{"compound": "RbTl3I4", "space_group": "Cmmm, #65", "method": "SevenNet-0 (machine-learned potential)", "shear modulus (VRH average) [GPa]": 2.72, "E_VRH [GPa]": 7.60, "Voigt-Reuss-Hill Poisson ratio ν_VRH": 0.396, "longitudinal sound velocity vl (polycrystalline) [km/s]": 1.722, "transverse acoustic velocity vT in polycrystalline form [km/s]": 0.714, "ΘD (elastic) [K]": 66.67}
{"compound": "PtS2", "space_group": "R-3m, #166", "system": "at a pressure of 4 GPa", "method": "evGW0@PBEsol", "calculated Eg^dir [eV]": 1.848}
{"compound": "Mg2TaN3", "space_group": "C2/c, #15", "method": "MACE-MPA-0 (machine-learned potential)", "atomic volume [Å3/atom]": 12}
{"compound": "Ge3Si2C", "space_group": "P3m1", "system": "at 4 GPa", "method": "GFN1-xTB (tight binding)", "atomic volume [Å3/atom]": 19}
{"compound": "LaGe2BiO6", "space_group": "R-3m, #166", "method": "r²SCAN", "E_f [eV/atom]": -1.7}
{"compound": "CrRh2Sn", "space_group": "I4/mmm, #139", "method": "HSE", "magnetic moment [Bohr magnetons per atom]": 0.0}
{"compound": "Ti", "space_group": "Im-3m, #229", "method": "LAK", "N(E) within ~0.2 eV of EF [states/eV per atom]": 2.216, "Fermi velocity averaged over the Fermi surface [10⁵ m/s]": 2.959}
{"compound": "CsIrF6", "space_group": "R-3m", "system": "-0.75% uniaxial strain along [0001]", "method": "HSEsol", "largest local spin magnetic moment μ_spin [μ_B]": 1.383}
{"compound": "PbMgSe2", "space_group": "R-3m, #166", "system": "ordering with P-1 symmetry, 50% of pairs unlike", "method": "r²SCAN", "ΔE relative to the C2/m configuration [meV/atom]": -22.65}
{"compound": "Ag2O3", "space_group": "Fdd2", "system": "-2% biaxial strain in the (100) plane", "method": "OFR2", "calculated Eg^dir [eV]": 0.717}
{"compound": "ordered Pd2Al1.5Ga1.5", "space_group": "P2/c, #13", "method": "GGA-PBEsol", "atomic volume [Å3/atom]": 16}
{"compound": "Ba4SbBr5", "space_group": "C2/m, #12", "method": "HSE", "calculated bandgap [eV]": 2.4}
{"compound": "Ni3Cu", "space_group": "I4/mmm, #139", "method": "GGA-PBEsol", "unit-cell parameter a [Å]": 3.486, "cell length c [Å]": 13.93, "calculated density [g/cm^3]": 9.402, "mean nearest-neighbour distance [Å]": 2.463}
{"compound": "Mo3Nb7", "space_group": "C2/m, #12", "method": "HSE", "calculated bandgap [eV]": 0.0}
{"compound": "LaHfP2", "space_group": "R-3m, #166", "method": "HSE", "remark": "doubtful: it includes the strain energy of another functional's geometry", "E_f [eV/atom]": -1.6}
{"compound": "C10H8I2N2Pt", "space_group": "C2/c, #15", "method": "HISS+SOC", "calculated bandgap [eV]": 2.6}
{"compound": "LaCuCdAs2", "space_group": "P3m1, #156", "method": "PET-OMAD-S (machine-learned potential)", "frequency of the lowest Γ-point optical mode (negative values denote imaginary frequencies) [cm^-1]": 57.37}
{"compound": "BiCrBr6", "space_group": "C2, #5", "method": "HSE", "magnetic moment [Bohr magnetons per atom]": 0.4}
{"compound": "CuCoS2", "space_group": "P63/mmc, #194", "method": "HSE", "calculated Eg^dir [eV]": 2.266}
{"compound": "BaAg2GeSi", "space_group": "I4mm, #107", "method": "GGA-PBEsol", "atomic volume [Å3/atom]": 22}
{"compound": "ScTlSe2O8", "space_group": "P-3m1, #164", "method": "r²SCAN", "optical absorption threshold at 10 per micron [eV]": 5.092, "reflectance R at λ = 589 nm [%]": 8.757, "index of refraction at 589 nm": 1.841, "extinction coefficient at 589 nm": 0.000, "index of refraction at 193 nm": 1.875, "extinction coefficient at 193 nm": 0.793}
{"compound": "SrIrNi", "space_group": "Imma, #74", "system": "[100] axis strained uniaxially by +1.6%", "method": "GGA-PBEsol", "N(E) within ~0.2 eV of EF [states/eV per atom]": 0.755, "E_strain [meV/atom]": 2.322, "tension-positive uniaxial stress [GPa]": 2.278}
{"compound": "Nb3Ti4Ge4", "space_group": "Immm, #71", "system": "lattice fixed to that of Nb3Co4Ge4", "method": "GGA-PBEsol", "N(E) within ~0.4 eV of EF [states/eV per atom]": 0.626}
{"compound": "BaMn2Ge2", "space_group": "I4/mmm, #139", "system": "FM", "method": "GGA-PBEsol", "atomic volume [Å3/atom]": 20}
{"compound": "SnZn3S2Se2", "space_group": "Cmm2", "method": "GGA-PBEsol", "frequency of the lowest Γ-point optical mode (negative values denote imaginary frequencies) [cm^-1]": 37.27, "relative permittivity εr (electronic contribution, averaged over directions)": 8.916, "direction-averaged n(0)": 2.986}
{"compound": "Rh5NiCu4", "space_group": "P3m1, #156", "system": "lattice fixed to that of Co5NiCu4", "method": "HSEsol", "N(E) within ~0.2 eV of EF [states/eV per atom]": 0.665}
{"compound": "Lu", "space_group": "P63/mmc", "system": "+1.5% uniaxial strain along [11-20]", "method": "SevenNet-l3i5 (machine-learned potential)", "frequency of the lowest Γ-point optical mode (negative values denote imaginary frequencies) [cm^-1]": 57.22}
{"compound": "CrPd2Zn6", "space_group": "C2/m, #12", "method": "MS-PBEl", "N(E) within ~0.2 eV of EF [states/eV per atom]": 0.345, "spin polarisation in the vicinity of the Fermi level [%]": 15.77, "largest local spin magnetic moment μ_spin [μ_B]": 3.612}
{"compound": "chalcopyrite CuTlTe2", "method": "r²SCAN", "atomic volume [Å3/atom]": 31}
{"compound": "Pb3H4Br2", "space_group": "P-3m1", "method": "SevenNet-l3i5 (machine-learned potential)", "frequency of the lowest Γ-point optical mode (negative values denote imaginary frequencies) [cm^-1]": -428.7}
{"compound": "In3AlAs2Sb2", "space_group": "P3m1, #156", "method": "PET-OMAD-S (machine-learned potential)", "E_f [eV/atom]": -0.1}
{"compound": "Hf4ZrS8Te2", "space_group": "C2/m", "system": "at 1 GPa", "method": "vdW-DF", "N(E) within ~0.4 eV of EF [states/eV per atom]": 0.184}